DFT results

When a (010)-oriented film of Ge1 Ni4 Si1 (ca. 10 Å thick, in the ordered crystal's own setting, outermost Ge sites occupied by Sn) is calculated with PBEsol, the electron work function is 4.53 eV. We ran PBEsol on the (110) surface of VCoSi (F-43m) (11.4 Å film) and found that its electron work function is 4.52 eV. When the (0 0 1) face of C49 ZrSi₂ (thickness t = 3.7 Å) is calculated with r²SCAN, the electron work function is 4.24 eV. Experimentally, ZrSi2 (Cmcm) has a work function of 3.95 eV. When a sheet of TiGePTe2 (R3m) (2 layers) is calculated with PBE+D3(BJ) (remark: doubtful), the electron work function is 4.85 eV.